Computed values

Q: What does r²SCAN+rVV10//rev-vdW-DF2 give for Sc(CH$_3$C(CH$_2$)CH$_3$)Br$_2$(ad) → ScBr$_2$(ad) + CH$_3$C(CH$_2$)CH$_3$(ad) on Al$_3$Sc(111) (Al/Sc termination) (remark: the same calculation in rev-vdW-DF2 missed its lab check)?
A: The forward barrier E$_a$,fwd, referenced to the adsorbed reactant is 0.86 eV.

Task: estimate the harmonic transition-state theory on RPBE//rev-vdW-DF2 result for the surface reaction C$_2$H$_2$* → 2 CH* over the Si-terminated (112) plane of tetragonal MoSi$_2$ (remark: the surface itself rearranges).
Answer: lg(k$_{fwd}$/s⁻¹) at 200 °C 1.8, lg(k$_{fwd}$/s⁻¹) at 300 °C 3.8, lg(k$_{fwd}$/s⁻¹) at 400 °C 5.2, log10 of the reverse rate constant in s⁻¹ at 300 °C, per site at unit coverages -1.4 and common logarithm of the reaction probability per molecule striking the surface from the gas at 300 °C -0.2

Task: estimate the PBEsol ΔSCF on r²SCAN+rVV10 geometries result for a C atom (bonded to 3 H and C; 2.3 Å above the adsorbate-free surface's top heavy atom) of intact adsorbed GaEt3 on (101)-oriented α-cristobalite SiO$_2$ with a single-silanol surface concentration of 4.9 × 10¹⁴ cm⁻² (surface concentration Γ = 0.61 nm⁻²) (remark: its lab check passed, but had no case like this).
Answer: BE(C 1s) relative to E$_{vac}$ of the surface prior to adsorption (single-line experimental calibration) 289.99 eV

Task: estimate the RPBE//r²SCAN+rVV10 result for pyrrole adsorbed on clean (110) facet of Mo (surface cell area 1.12 nm²) (remark: not checked against measurements).
Answer: energy of molecular adsorption, with negative values meaning bound -0.87 eV

Task: estimate the PBEsol (partly with r²SCAN force constants) + T-matrix and Boltzmann transport result for B on N's site in β-Si3N4 (P63/m) (2c (on the threefold axis) N site, neutral, B relaxed off the site, 1e20 defects/cm³) (remark: the same calculation in r2SCAN missed its lab check; this method makes the pure crystal's conductivity far too high).
Answer: mode-averaged phonon-defect scattering rate at ν = 2 THz 0.58 ns⁻¹, mode-averaged phonon-defect scattering rate at ν = 3 THz 5.4 ns⁻¹, mode-averaged phonon-defect scattering rate at ν = 4 THz 6.1 ns⁻¹, mode-averaged phonon-defect scattering rate at ν = 6 THz 72 ns⁻¹, mode-averaged phonon-defect scattering rate at ν = 8 THz 100 ns⁻¹ and mode-averaged phonon-defect scattering rate at ν = 12 THz 110 ns⁻¹

Task: estimate the optB88-vdW//rev-vdW-DF2 result for the reaction cyclo[CCCH2CHCHCHCH2CH]* + O* → cyclo[CCCH2CHCHCCH2CH]* + OH* on Rh(211) (remark: the same calculation in rev-vdW-DF2 missed its lab check).
Answer: activation energy E$_a$ (reference: reactants adsorbed separately) 2.07 eV

Task: estimate the scalar-relativistic CCSD(T) result for a free pair of neutral neon and chlorine atoms (lowest-lying state found, classical elastic scattering, repulsive part of the interaction, vs. relative kinetic energy) (remark: not checked against measurements; less sure, as one determinant describes the pair poorly).
Answer: momentum-transfer cross section at 1000 eV 0.601 Å² and momentum-transfer cross section at 3000 eV 0.238 Å²

Q: What does optB88-vdW//rev-vdW-DF2 give for CHCC* → CH* + C2* on Cu(111) (remark: not checked against measurements)?
A: The reaction energy with each species adsorbed separately is 1.08 eV.